First-principles data

At the DFT-HSE06 level, BaGa$_{2}$Sb$_{2}$O$_{7}$ (space group R32) shows a calculated band gap E$_{g}$ of 4.43 eV.